## tetragonal Sc₅Pt₂Sb (I4/mcm, no. 140)
r²SCAN results
Fermi velocity v_F: 1.83 10⁵ m/s

## Nb3Sb (Pm-3n)
r²SCAN results
Fermi velocity v_F: 3.47 10⁵ m/s

## NaPd3 (R-3m)
r²SCAN results
Fermi velocity v_F: 4.29 10⁵ m/s

## RePt4 (I4/m)
r²SCAN results
Fermi velocity v_F: 3.90 10⁵ m/s

## monoclinic PaRuSn (C2/m, no. 12)
r²SCAN results
Fermi velocity v_F: 1.62 10⁵ m/s

## orthorhombic LaNiSn (Pnma, no. 62)
r²SCAN results
Fermi velocity v_F: 2.99 10⁵ m/s

## hexagonal Hf₃Mo₃SiAs₂ (P-62m, no. 189)
r²SCAN results
Fermi velocity v_F: 2.80 10⁵ m/s

## orthorhombic Y₅InGe₂ (Cmcm, no. 63)
r²SCAN results
Fermi velocity v_F: 1.51 10⁵ m/s

## TcAs (P-62c)
r²SCAN results
Fermi velocity v_F: 2.30 10⁵ m/s

## cubic ScZr₃Cd₄ (Im-3m, no. 229)
r²SCAN results
Fermi velocity v_F: 3.77 10⁵ m/s

## orthorhombic ThPtCd (Pnma, no. 62)
r²SCAN results
Fermi velocity v_F: 4.39 10⁵ m/s

## triclinic Sc₇Zr₁₀Ru₃ (P1, no. 1)
r²SCAN results
Fermi velocity v_F: 1.16 10⁵ m/s

## Sc5Pt2 (Ibam)
r²SCAN results
Fermi velocity v_F: 1.70 10⁵ m/s

## cubic MgAuSb (F-43m, no. 216)
r²SCAN results
Fermi velocity v_F: 6.43 10⁵ m/s

## Zr5ZnSb3 (P63/mcm)
r²SCAN results
Fermi velocity v_F: 3.40 10⁵ m/s

## hexagonal Sc₅Si₃ (P6₃/mcm, no. 193)
r²SCAN results
Fermi velocity v_F: 1.99 10⁵ m/s

## hexagonal LaPt₅ (P6/mmm, no. 191)
r²SCAN results
Fermi velocity v_F: 5.16 10⁵ m/s

## orthorhombic YMgSn (Pnma, no. 62)
r²SCAN results
Fermi velocity v_F: 3.87 10⁵ m/s

## rhombohedral UTc₂ (R-3m, no. 166)
r²SCAN results
Fermi velocity v_F: 2.37 10⁵ m/s

## TiIrGe (Pnma)
r²SCAN results
Fermi velocity v_F: 2.26 10⁵ m/s

## orthorhombic MoIrSi (Pnma, no. 62)
r²SCAN results
Fermi velocity v_F: 2.30 10⁵ m/s

## YRu3Si2 (P6/mmm)
r²SCAN results
Fermi velocity v_F: 5.37 10⁵ m/s

## rhombohedral U₂Ru₃Ga (R-3m, no. 166)
r²SCAN results
Fermi velocity v_F: 2.33 10⁵ m/s

## orthorhombic Y₂TcRuSi₂ (Pmn2₁, no. 31)
r²SCAN results
Fermi velocity v_F: 2.29 10⁵ m/s